{"compound": "gaseous bis(1-dimethylamino-2-methyl-2-propoxo)germanium (Ge(dmamp)2)", "system": "Ge atom (bonded to 2 O and N), isolated molecule", "method": "r²SCAN+rVV10", "shortest bond length Ge-O [Å]": 1.85, "longest bond length Ge-O [Å]": 1.88, "bond length Ge-N [Å]": 2.29}